We ran r2SCAN+rVV10 on an ultrathin sheet of Bi$_{2}$PbPo$_{4}$ in R-3m, #166 (2 layers) and found that its electron affinity χ is 4.4 eV.

When an ultrathin sheet of SnZrTe$_{4}$ is calculated with DFT-LDA, the near-Fermi-level density of states (DOS, window half-width ≈ 0.4 eV) is 0.486 states/eV per atom.

We ran PET-OMat-S (machine-learned potential) on Zn$_{2}$IrRuScMg in P1, #1 and found that its transverse sound velocity v$_{t}$ of the polycrystalline aggregate is 2.375 km s⁻¹ and its Debye characteristic temperature from elastic data is 316.8 K.

When the (0 1 0) facet of AgH$_{3}$NBr in P2$_{1}$/m, #11 (14.8 Å film) is calculated with vdW-DF2 (remark: doubtful: it includes the strain energy of another functional's geometry), the specific surface energy is 0.2 J/m2.

We ran r2SCAN+rVV10 on the (11-20) facet of Co$_{2}$RuLa in R3m, #160 (4.1 Å film) and found that its WF is 3.8 eV.

When Ba$_{K}$ in perovskite FeKF$_{3}$ (1 in 8) is calculated with WC, the near-Fermi-level density of states (DOS, window half-width ≈ 0.4 eV) is 0.681 states/eV per atom, the spin polarization near the Fermi level is -99.98 %, the M$_{tot}$ per cell is 31 μ_B and the largest single-site spin moment (m$_{max}$) is 3.552 μ_B.

We ran rVV10 on Si$_{Te}$ (3-fold site) in GeBi$_{2}$Te$_{4}$ in R-3m, #166 (6.25% Si) (remark: doubtful) and found that its M$_{tot}$ per cell is 0.289 μ_B and its largest single-site spin moment (m$_{max}$) is 0.054 μ_B.

When W$_{10}$GeSi$_{5}$ in C2, #5 is calculated with r2SCAN meta-GGA, the lattice parameter a is 10.85 Å, the cell length b is 9.655 Å and the unit-cell edge length c is 4.955 Å.

We ran DFT-LDA on the (1 0 0) facet of Al$_{8}$Mo$_{3}$ in C2/m, #12 (9.0 Å film) and found that its near-Fermi-level density of states (DOS, window half-width ≈ 0.2 eV) is 0.603 states/eV per atom.

When Cl$_{S}$ in Ag$_{3}$FrS$_{2}$ in P-3m1, #164 (1 in 12) is calculated with HSE06 hybrid DFT, the theoretical largest gap near E$_{F}$ is 1.122 eV, the theoretical energy gap between occupied and unoccupied states is 0.954 eV, the M$_{tot}$ per cell is 1 μ_B and the largest single-site spin moment (m$_{max}$) is 0.143 μ_B.

We ran r2SCAN+D3(BJ) on v$_{O}^{×}$ (next to 2 Bi) in Bi$_{4}$BaO$_{6}$Cl$_{2}$ in I4/mmm, #139 (26-atom cell) and found that its near-Fermi-level density of states (DOS, window half-width ≈ 0.4 eV) is 0.093 states/eV per atom.

We ran DFT (PBEsol) on v$_{S}^{×}$ (site 3 of 3) in Y$_{8}$P$_{3}$S$_{4}$ in C2/m, #12 (30-atom cell, from the pure elements) and found that its energy of formation is 4.7 eV.